Computed values

* Co_Mo–H_ad defect pair in a free-standing trigonal-prismatic (2H) MoS<sub>2</sub> monolayer: r2SCAN+rVV10 lowest-energy charge state for a mid-gap Fermi level 0.00 e